Simulation summary

When the (010) face of CaLa2Ni4Ga2 (C2/m) (8.3 Å thick layer) is calculated with hybrid DFT (HSE06), the work function is 3.07 eV.

We ran r²SCAN+SOC on PdAuSn4 (P4/mmm) (remark: doubtful: it includes the strain energy of another functional's geometry) and found that its enthalpy of formation is -0.19 eV/atom.